Zn segregated at the fcc Cu Σ5 (210)[001] symmetric tilt GB, 1.17 solutes per nm² of boundary; RPBE (remark: the same calculation in r2SCAN missed its lab check); segregation energy from its most stable site in bulk Cu (negative if bound) (most stable site): -0.15 eV